Calculated properties

CaPt3O6 in Cmmm; r²SCAN; density of states effective mass for electrons 3.0 m_0; effective DOS Nc (T = 300 K) 1.3e+20 cm^-3; CB1–CB2 separation 0.16 eV; hole effective mass 0.89 m_0; m*_DOS,h 5.3 m_0; valence band effective density of states Nv at 300 K 3.1e+20 cm^-3
Ca3Mo2Si3O12 in Ia-3d; r²SCAN+U; incompressibility 146 GPa
Sm3Os in Pnma; r²SCAN; ε″ (interband, 3 eV) 16; ε″ (interband, 5 eV) 6.0
LaFe2Si in R-3m; r²SCAN; optical absorption per unit volume of a small spherical particle in water between 400 and 700 nm 18 μm²/μm³; optical absorption per unit volume of a small spherical particle in water between 700 and 1350 nm 5.0 μm²/μm³
La2Rh2Au in Cmmm; r²SCAN (remark: metallic, and in good metals electrons carry most of the heat); κe (Wiedemann–Franz, 300 K) 15 W m⁻¹ K⁻¹; K/G 4.74; longitudinal sound velocity 3.23 km/s; S-wave velocity VS 1.31 km/s; average speed of sound 1.48 km/s; θ_Debye 155 K; minimum lattice thermal conductivity κ_min 0.40 W m⁻¹ K⁻¹
V2Cr2Al in R-3m; r²SCAN; average volume of vanadium atoms by Bader partitioning 12.4 Å3; average volume of chromium atoms by Bader partitioning 15.0 Å3; average volume of aluminum atoms by Bader partitioning 12.7 Å3
CuCdRhF6 in P4_2nm; r²SCAN; energy separation between the two highest valence bands 0.00 eV
BaHfSe3 in Cmcm; r²SCAN+rVV10; volume per atom 29.2 Å³ per atom
Sr2NiPtN in P4/mmm; r²SCAN; DOS at EF 0.33 per eV per atom
Ba3CrO5 in I4/mcm; r²SCAN+U; hole eff. mass (ab plane) 23 m_0; hole effective mass along c 16 m_0
MgGaAlGe in R3m; r²SCAN; CIE L* 74; CIE a* 3; b* value -4; C*ab 6
NbCoIrGa in F-43m; r²SCAN; Curie temp. 223 K